Computed values

DFT (PBEsol) gives monoclinic MgMnSeTe [Pm, No. 6] a shortest bond length from Te to its first coordination sphere of 2.810 Å and a longest Te–neighbour distance in the first coordination sphere of 2.940 Å.
PBE+D3(BJ) gives monoclinic Bi₄Se₃Te₃ [Pm, No. 6] a shortest bond length from Te to its first coordination sphere of 2.954 Å and a longest Te–neighbour distance in the first coordination sphere of 3.322 Å.